{"compound": "monoclinic La₂CeNpN₄", "space_group": "No. 10", "method": "DFT (r2SCAN)", "N(E_F) with SOC [per eV per atom]": 0.50}
{"compound": "tetragonal Zr₂VMnGe₂", "space_group": "No. 115", "method": "DFT (r2SCAN)", "elastic shear modulus [GPa]": 74.3, "tensile modulus [GPa]": 186, "Poisson ratio": 0.25, "density ρ [g cm⁻³]": 6.99, "bulk modulus of elasticity [GPa]": 125, "universal elastic anisotropy (A_U)": 1.4}
{"compound": "trigonal KTlReBr₆", "space_group": "No. 163", "method": "r2SCAN+rVV10", "first-neighbor distance r(Re–Br) [Å]": 2.52, "first-neighbor distance r(K–Br) [Å]": 3.25, "first-neighbor distance r(Tl–Br) [Å]": 3.27}
{"compound": "tetragonal ScNi₂Zn", "space_group": "No. 139", "method": "DFT (r2SCAN)", "formation energy per atom [eV per atom]": -0.40}
{"compound": "monoclinic C₁₀H₁₀N₂O₂", "space_group": "No. 14", "method": "hybrid DFT (HSE06)", "theoretical electronic band gap [eV]": 2.90}
{"compound": "orthorhombic Sc₂Ni₃Ge₄", "space_group": "No. 64", "method": "DFT (r2SCAN)", "first-neighbor distance r(Ni–Ge) [Å]": 2.36, "first-neighbor distance r(Sc–Ge) [Å]": 2.84}
{"compound": "cubic CaFe₄As₁₂", "space_group": "No. 204", "method": "DFT (r2SCAN)", "first-neighbor distance r(Fe–As) [Å]": 2.36, "first-neighbor distance r(Ca–As) [Å]": 3.13}
{"compound": "Li2Pb3ThTe6", "space_group": "C2/m", "method": "r2SCAN+rVV10", "theoretical electronic band gap [eV]": 1.69}
{"compound": "tetragonal ScNi₅P", "space_group": "No. 123", "method": "DFT (r2SCAN)", "unscreened Drude plasma frequency ħω_p [eV]": 2.88, "minimum principal-axis bare plasma energy ħω_p,min [eV]": 2.75, "lowest plasmon energy [eV]": 16.43, "LSPR quality factor −ε′/ε″ (λ = 633 nm)": 0.18, "solar absorptivity of the opaque material [%]": 42, "visible transmittance T_vis at a film thickness of 10 nm [%]": 20}
{"compound": "YMgPtCu", "space_group": "F-43m", "method": "DFT (r2SCAN)", "first-neighbor distance r(Mg–Pt) [Å]": 2.88, "first-neighbor distance r(Y–Cu) [Å]": 2.88, "first-neighbor distance r(Y–Pt) [Å]": 2.88}
{"compound": "rhombohedral Tl₃Bi₃NpS₈", "space_group": "No. 166", "method": "r2SCAN+rVV10", "first-neighbor distance r(Np–S) [Å]": 2.71, "first-neighbor distance r(Bi–S) [Å]": 2.82, "first-neighbor distance r(Tl–S) [Å]": 3.17}
{"compound": "cubic La₆Mg₂₂Al", "space_group": "No. 225", "method": "DFT (r2SCAN)", "volume-normalized absorption cross section of a small nanosphere in water (400–700 nm) [μm²/μm³]": 17, "volume-normalized absorption cross section of a small nanosphere in water (700–1350 nm) [μm²/μm³]": 3.2}
{"compound": "tetragonal CuIn₅Te₈", "space_group": "No. 111", "method": "r2SCAN+rVV10", "ab-plane effective electron mass [m_e]": 0.12, "c-axis electron effective mass [m_e]": 0.19}
{"compound": "tetragonal SrCa₃Se₄", "space_group": "No. 123", "method": "r2SCAN+rVV10", "electron band mass [m_e]": 0.40}
{"compound": "rhombohedral BaAg₂In", "space_group": "No. 166", "method": "DFT (r2SCAN)", "ρ × λ (worst axis) [×10⁻¹⁶ Ω m²]": 50.9, "spin polarisation of the current [%]": -14}
{"compound": "orthorhombic Y₃Pt₂Sn₃", "space_group": "No. 63", "method": "DFT (r2SCAN)", "CIELAB lightness L*": 73, "CIELAB a*": 0.00, "CIE b*": 0.00, "chroma in the CIE L*a*b* colour space": 0.00}
{"compound": "triclinic CaWON₂", "space_group": "No. 1", "method": "r2SCAN shifted to the HSE06 gap", "long-wavelength index of refraction": 2.46, "electronic dielectric constant": 6.07, "index of refraction at 589 nm": 2.59, "long-wavelength Δn": 0.421, "Δn at 589 nm": 0.511, "Abbe number V_d": 16}
{"compound": "rhombohedral NaSr₃BiO₆", "space_group": "No. 167", "method": "r2SCAN+SOC", "VB spin splitting [meV]": 0.00, "k-linear spin-splitting coefficient of the valence band [eV Å]": 0.00, "spin splitting Δ_CB [meV]": 0.00, "spin-splitting coefficient α for conduction electrons [eV Å]": 0.00}
{"compound": "rhombohedral Pd₄Al₃", "space_group": "No. 148", "method": "DFT (r2SCAN)", "bandwidth of hyperbolic dispersion [eV]": 0.00, "mean imaginary part of the interband dielectric function from 800 to 2500 nm": 22}
{"compound": "tetragonal Y₄AgZn₃", "space_group": "No. 123", "method": "DFT (r2SCAN)", "average volume per atom [Å³/atom]": 22.9}
{"compound": "Tm(HCO2)3", "space_group": "R3m", "method": "DFT (r2SCAN)", "11 component of the elastic stiffness tensor in Voigt notation [GPa]": 165, "12 component of the elastic stiffness tensor in Voigt notation [GPa]": 88.7, "13 component of the elastic stiffness tensor in Voigt notation [GPa]": 58.7, "33 component of the elastic stiffness tensor in Voigt notation [GPa]": 151, "44 component of the elastic stiffness tensor in Voigt notation [GPa]": 39.9, "14 component of the elastic stiffness tensor in Voigt notation [GPa]": -7.5}
{"compound": "AcHfIrO6", "space_group": "P312", "method": "DFT (r2SCAN)", "principal component of the electric field gradient at the oxygen site [×10²¹ V/m²]": 9.04, "η_Q(O)": 0.27, "absolute value of the nuclear quadrupole coupling constant of oxygen [MHz]": 5.60, "O NQR frequency ν_NQR (highest line) [MHz]": 1.66}
{"compound": "orthorhombic BaBi₂F₁₁", "space_group": "No. 72", "method": "DFT (r2SCAN)", "density of states at the Fermi energy [per eV per atom]": 0.25}
{"compound": "PmPuO4", "space_group": "R-3m", "method": "DFT (r2SCAN)", "formation energy per atom [eV per atom]": -3.47}